1. AlN, aluminum–nitrogen divacancy, N↑ − N↓ equivalent to 0 μB at q = 0 and 1 μB at q = -1: HISS (remark: a lower electronic state was found; such values missed their lab check) spectral width of the emission at T = 0 K (e⁻ capture, initial q = 0) 0.57 eV, emission FWHM at 0 K for hole capture in charge state -1 0.56 eV
2. α-quartz SiO2(0001) with 9.7 geminal silanols per nm², then modified (added HCl: 4.2 per nm²), recoil ejection of H2O from the surface, kick along the outward normal to the group H2O as a whole, which has 1 O-Si bond to the surface and whose O lies 3.30 Å below the highest atom, 1.44 nm² cell at 0 K: RPBE on r2SCAN geometries (remark: not checked against measurements) energy cost of removing a neutral H<sub>2</sub>O group with both fragment and surface held rigid 3.48 eV
3. Co [P63/mmc], under a constant hydrostatic pressure of 4 GPa, in tension along [0001], other stresses relaxed, stress and strain counted from the hydrostatic state: r2SCAN (remark: not checked against measurements; this functional wrongly puts hcp cobalt above fcc, which may make its peak early; in PBEsol an instability sets in before the peak) ideal tensile strength σ<sub>ideal</sub> at the first Cauchy stress maximum 42.4 GPa, nominal tensile strain at the stress maximum 32.5 %
4. nitrogen vacancy (V_N) in the vicinity of the HfO<sub>2</sub>/GaN(0001) interface, 3.5 Å into the GaN from interface 2, the N face, (000-1), of GaN against HfO2, at a site bonded to 4 Ga, Fermi level at the VBM of GaN, against N2 molecules: HSE06 (remark: one site in one model; not checked against measurements) defect formation energy in charge state +3 -0.86 eV, defect formation energy in charge state +2 0.00 eV, defect formation energy in charge state +1 0.72 eV, defect formation energy in charge state 0 3.99 eV, defect formation energy in charge state -1 7.02 eV
5. amorphous multicomponent oxide with In, Ga and Zn cations in a mole ratio of 1:1:4, Zn atom (neighbours O at 2.01, 2.05 and 2.13 Å; H at 1.64 Å; nearest metal Zn at 2.79 Å; 1.64 Å from the defect) at an O vacancy with one H 2.3 Å away (charge 0; as H on metal; the missing O was bonded to 1 In and 3 Zn; the metals nearest to the vacant site are Zn at 1.7 Å, Zn at 1.8 Å, Zn at 1.8 Å, In at 2.3 Å and Ga at 3.6 Å): LAK on r2SCAN geometries (remark: not checked against measurements; a learned potential made the glass; it may ionize in a larger cell; the isotropic part lacks core polarization; this form is never the stable one in HSE06) ⁶⁷Zn isotropic hf coupling -29.6 MHz, smallest-magnitude ⁶⁷Zn A-tensor principal component -23.4 MHz, zinc-67 principal hyperfine parameter A of intermediate magnitude -30.6 MHz, zinc-67 principal hyperfine parameter A of largest magnitude -34.9 MHz
6. amorphous In-Ga-Zn oxide (In:Ga:Zn = 3:2:1), O atom (bonded to 1 In, 1 Ga and 2 Zn; 3.08 Å from the defect) at interstitial H (charge +1; as a hydroxyl; nearest metals In at 2.3 Å, In at 2.5 Å, In at 2.6 Å, Zn at 2.7 Å and In at 2.8 Å): r2SCAN (remark: such values missed their lab check; a learned potential made the glass) ¹⁷O quadrupolar coupling constant C_Q 2.38 MHz, asymmetry η<sub>Q</sub> of the quadrupole coupling tensor 0.09
7. clean (110) surface of molybdenum, N atom (in C8H24N4Ta; bonded to 2 C and Ta, and to Mo of the surface; N-C 1.46 to 1.47 Å, N-Ta 2.15 Å, N-surface Mo 2.27 Å) of reacted Ta(NMe2)5 (split into C8H24N4Ta (on Mo) and C2H6N (on Mo)), areal coverage of 0.89 per square nanometer: RPBE ΔSCF on r2SCAN+rVV10 geometries (remark: not checked against measurements; other products may be lower) core-level N 1s binding-energy shift (relative to N bonded to 2 C and Ta in gaseous Ta(NMe2)5, a mean over 5 such atoms, after adding the adsorbate-free surface's work function) 0.59 eV
8. surface reaction Ni(CH<sub>2</sub>CHCH<sub>2</sub>)* + H* → Ni* + CH<sub>3</sub>CHCH<sub>2</sub>* on the Al-terminated NiAl(100) surface: harmonic transition-state theory on r2SCAN+rVV10//rev-vdW-DF2 (remark: the same calculation in rev-vdW-DF2 missed its lab check on barriers) log10 of the reverse rate constant in s⁻¹ at 300 °C, per site at unit coverages 5.4
9. Ag in the symmetric tilt Σ3(111)/[1-10] GB of fcc Rh, areal solute density 1/0.75 nm⁻²: RPBE (remark: the same calculation in r2SCAN missed its lab check) lowest segregation energy, referenced to a substitutional site in bulk Rh (negative values favour segregation) -0.08 eV
10. gaseous AcOnBu, name: butyl acetate: binary-encounter-Bethe (BEB) theory on G0W0 levels//ωB97X-D3(BJ) (remark: not checked against measurements) energy of the electron-impact ionisation cross-section maximum 80 eV
11. Al substituting for Hf in a Mo(110)/monoclinic HfO<sub>2</sub>(010)/Mo(110) stack, 8.2 angstrom from the electrode's outer atomic plane at interface no. 1, inside monoclinic HfO<sub>2</sub>, bonding partners 7 O, 9.4×10¹³ per square centimetre: r2SCAN (remark: one site in one model) charge state at the electrode Fermi level -1 e, Bader electrons gained by the electrode from the defect -0.24, Bader charge of the Al atom 2.59 e, Al–O bond length, the shortest bond of the Al atom 1.830 Å
12. gas-phase dissociative ionization e⁻ + SeCl(OSiMe3) → Se(OSiMe3) + Cl⁺ + 2 e⁻: PBE0-D3(BJ)//ωB97X-D3(BJ) (remark: not checked against measurements) minimum energy thermochemically required for the reaction at 0 K 15.66 eV
13. SiH<sub>3</sub>CH<sub>3</sub>* → SiH<sub>2</sub>CH<sub>3</sub>* + H* on Cl-precovered, Si-terminated tetragonal MoSi<sub>2</sub>(112) (8.1 Cl/nm²), surface cell area 1.24 nm²: optB88-vdW//rev-vdW-DF2 (remark: the same calculation in rev-vdW-DF2 missed its lab check on clean surfaces' barriers; the surface itself rearranges; the layer has a lower arrangement that the search missed; the layer rearranges into a higher form than its reference, and a lower one may exist; may include a further rebuilding of the surface) activation barrier relative to the adsorbed reactant 1.83 eV
14. GaN, pair made of a lithium dopant on a gallium site and a silicon dopant on a gallium site, charge +1, spin 1, about C1 symmetry, nucleus: Ga with 4 N at 1.93 to 1.95 Å, 1.95 Å from the atom with the most spin: r2SCAN on HSE06 geometries (remark: the isotropic part lacks core polarization; in a test radical the isotropic part was over 25% off the all-electron value) isotropic hyperfine parameter a(⁶⁹Ga) -49.3 MHz, axial hyperfine coupling constant b of ⁶⁹Ga (with A∥ = a + 2b) -0.62 MHz
15. SiO<sub>2</sub> on pseudomorphic Si<sub>0.75</sub>Ge<sub>0.25</sub>(001) with the in-plane lattice constant of Si, Si dangling bond (backed by two Si and one Ge, a centre of the Pb family) with added SH near the interface, z = 0.9 Å into Si<sub>0.75</sub>Ge<sub>0.25</sub>, with z = 0 at interface 1: r2SCAN (remark: one site in one model; the site was built around H, so may be tight; a lower structure may be missing; its depth differs with its charge; not checked against measurements) energy released on binding a free SH radical (positive if bound), charge 0 throughout 3.01 eV, binding energy relative to the gas-phase SH radical (positive when bound), Fermi energy at the VBM of Si<sub>0.75</sub>Ge<sub>0.25</sub> 3.01 eV, binding energy of SH relative to the free radical (positive = bound), Fermi energy at the Si<sub>0.75</sub>Ge<sub>0.25</sub> gap centre 3.01 eV, binding energy relative to the gas-phase SH radical (positive when bound), Fermi energy at the CBM of Si<sub>0.75</sub>Ge<sub>0.25</sub> 2.78 eV
16. CuAu-type In<sub>0.5</sub>Ga<sub>0.5</sub>As, palladium dopant on a gallium site, N↑ − N↓ equivalent to 0 μB at q = +1 and 1 μB at q = 0: HISS (remark: such values missed their lab check) vertical emission energy for radiative capture of an electron by the defect in charge state +1 0.84 eV, E<sub>abs</sub> for hole photoemission to the valence band from q = +1 (vertical) 0.11 eV
17. amorphous Ga-Zn-O with Ga:Zn = 2:1, Ga atom (bonded to 4 O; 3.26 Å from the defect) at interstitial H (charge -1; as H on metal; nearest metals Ga at 1.6 Å, Zn at 1.8 Å, Ga at 2.9 Å, Ga at 3.2 Å and Zn at 3.2 Å): r2SCAN (remark: such values missed their lab check; a learned potential made the glass; usually not the lowest form at this charge) nuclear quadrupole coupling constant C_Q of ⁷¹Ga 9.7 MHz, asymmetry η<sub>Q</sub> of the quadrupole coupling tensor 0.05
18. amorphous In-Zn-O with In:Zn = 1:1, Zn atom (bonded to 4 O; 3.89 Å from the defect) at an O vacancy (charge +2; the missing O was bonded to 2 In and 2 Zn; nearest metals Zn at 2.1 Å, Zn at 2.2 Å, In at 2.3 Å, In at 2.8 Å and In at 3.3 Å): r2SCAN (remark: such values missed their lab check; a learned potential made the glass) nuclear quadrupole coupling constant C_Q of ⁶⁷Zn 27.1 MHz, asymmetry η<sub>Q</sub> of the quadrupole coupling tensor 0.65
19. gaseous CoF(iPr-amd)⁺, quintet, cation of: (N,N'-diisopropylacetamidinato)fluorocobalt: ωB97X-D3(BJ) (remark: a ground state's spin is unsure) Co–F separation 1.741 Å, Co–N interatomic distance (central atom to ligand) 2.038 Å, F–Co–N interatomic angle 143 °, ∠N–Co–N 64 °
20. splitting of surface-bound CH<sub>3</sub>CCHC(CH<sub>2</sub>)O into surface-bound CH<sub>2</sub>CCHC(CH<sub>2</sub>)O and one hydrogen adatom on the nickel/silicon-terminated (010) face of NiSi (b the shortest axis, c the longest): RPBE//rev-vdW-DF2 (remark: not checked against measurements) reaction energy with each species adsorbed separately 0.27 eV
21. antiparallel bilayer of GaSe-type InTe midway between AbbA BaaB and AbbA CbbC stacking, stacking order: bottom → top, anions: uppercase: LDA (remark: not checked against measurements) E<sub>rel</sub> vs. AbbA BaaB stacking 23.21 meV per unit cell, interlayer separation measured between the facing planes of atoms 3.283 Å
22. ordered Hf<sub>0.5</sub>Zr<sub>0.5</sub>O<sub>2</sub> [P2<sub>1</sub>], platinum dopant on a hafnium site, alloy with ordered site occupancies: r2SCAN with HSE06 band edges (remark: such peaks were too low in GaN) luminescence peak if a centre of charge 0 captures an electron radiatively 1.25 eV
23. amorphous multicomponent oxide with In, Ga and Zn cations in a mole ratio of 3:1:1, O atom (bonded to 2 In and 2 Zn; 2.88 Å from the defect) at an O vacancy holding two H (charge 0; as two H on metals; the missing O was bonded to 3 In and 1 Zn; nearest metals In at 2.1 Å, In at 2.1 Å, Zn at 2.3 Å, In at 2.5 Å and Zn at 2.9 Å): r2SCAN (remark: such values missed their lab check; a learned potential made the glass) ¹⁷O quadrupolar coupling constant C_Q 2.75 MHz, asymmetry η<sub>Q</sub> of the quadrupole coupling tensor 0.81
24. 1:1 reaction of aqueous [WO<sub>4</sub>]²⁻ with dissolved C<sub>6</sub>H<sub>5</sub>NO<sub>2</sub> yielding [WO<sub>3</sub>(C<sub>6</sub>H<sub>4</sub>NO<sub>2</sub>)(OH)]²⁻, ligand, in any protonation state: picolinate: ωB97M-V/SMD//B3LYP-D4 with 12 explicit outer waters plus a DLPNO-CCSD(T) correction found without them (remark: not checked against measurements, and ωB97M-V/SMD's mean absolute error on binding constants is 2.5 log units) common logarithm of the reaction equilibrium constant at 25 °C 4.9
25. reaction Si3H8* → SiH3SiH2SiH2* + H* on Si-terminated MnP-type RhSi(011) (axes b < a < c) precovered with 4.4 CH2CHCH2 per nm², surface cell area 1.58 nm²: optB88-vdW//rev-vdW-DF2 (remark: the same calculation in rev-vdW-DF2 missed its lab check on clean surfaces' barriers; the layer rearranges into a higher form than its reference, and a lower one may exist; the clean surface was searched harder than the layer; it binds differently on the clean surface) difference in gas-referenced transition-state energy between the covered and clean surfaces (covered − clean) 2.07 eV
26. bare (-111) surface of monoclinic HfO<sub>2</sub>, band of the symmetric Hf-O stretch of O bonded to two Hf (one mode per cell) at the reacting site after the step HfCl3* → HfCl2* + Cl* (earlier: HfCl4 dissociates at its bond to Cl), cell area 1.3 nm²: PBEsol (remark: not checked against measurements; the product may have lower forms) integrated IR absorption intensity per cell, polarised along the surface normal 12 km/mol
27. amorphous In-Ga-Zn oxide (In:Ga:Zn = 1:4:1), Ga atom (neighbours O at 1.81, 1.82, 1.86 and 1.89 Å; nearest metal Zn at 2.92 Å; 2.44 Å from the defect) at interstitial H (charge +1; as a hydroxyl; nearest metals Ga at 2.4 Å, In at 2.7 Å, Ga at 3.0 Å, Zn at 3.1 Å and Ga at 3.4 Å): r2SCAN (remark: such values missed their lab check; a learned potential made the glass) nuclear quadrupole coupling constant C_Q of ⁷¹Ga 14.9 MHz, asymmetry η<sub>Q</sub> of the quadrupole coupling tensor 0.84
28. OZn, lead dopant on a zinc site, electrically neutral: r2SCAN + T-matrix (remark: not checked against measurements) lowest-lying phonon scattering resonance frequency, phase-shift derived, sharp or broad 1.4 THz
29. rhombohedral AlLaO<sub>3</sub>, tungsten dopant on a lanthanum site, chemical potentials referenced to the elemental phases: rev-vdW-DF2 with HSE06 band edges (remark: not checked against measurements) defect formation enthalpy with the Fermi energy at midgap 8.18 eV, energetically most favorable charge state, Fermi level halfway between VBM and CBM 1 e
30. gaseous W(CO)4(NMe3), name: tetracarbonyl(trimethylamine)tungsten: binary-encounter-Bethe (BEB) theory on Hartree-Fock orbitals with an ωB97M-V threshold (remark: not checked against measurements) peak electron-impact total ionization cross section (TICS) 26.1 Å², energy of the electron-impact ionisation cross-section maximum 83 eV
31. Si–N bond cleavage in the silicon nitride cluster model Si(NH<sub>2</sub>)(OH)<sub>2</sub>-N(SiH<sub>3</sub>)<sub>2</sub> by F⁻ with NH<sub>4</sub>⁺ in aqueous solution, explicit solvation by 3 extra waters, 1 molar etchant in preassociated form, associative channel: ωB97M-V/SMD//B3LYP-D4 (remark: this method missed its lab check) Gibbs free energy change for forming the third intermediate (adduct) from the isolated reactants at 25 °C 14.2 kJ mol⁻¹, G(TS4) − G(separated reactants) for Si-N cleavage at 25 °C 28.0 kJ mol⁻¹, Gibbs free energy of the product complex relative to the separated reactants at 25 °C -38.3 kJ mol⁻¹
32. HfO<sub>4</sub>Si [I4<sub>1</sub>/amd], tantalum interstitial, at the lowest point of the migration energy curve: r2SCAN (remark: a rival form or path lies close; the supercell may bias an open shell's anisotropy; not checked against measurements) lowest eigenvalue of the elastic dipole tensor in charge state +2, with the Fermi level at the VBM (positive for lattice expansion) 14.5 eV, intermediate principal value of the force dipole tensor (elastic dipole, positive for dilation of the crystal) in the +2 charge state, E<sub>F</sub> at the valence band top 15.5 eV, P<sub>1</sub> in the +2 charge state for E<sub>F</sub> = E<sub>v</sub> (elastic dipole principal values ordered P<sub>1</sub> ≥ P<sub>2</sub> ≥ P<sub>3</sub>, positive for dilatation of the crystal) 33.4 eV